First-principles data

Crystal	Space group	Method	E<sub>form</sub> [eV atom⁻¹]
ZnScCrS4	Imma	DFT-r2SCAN	-1.4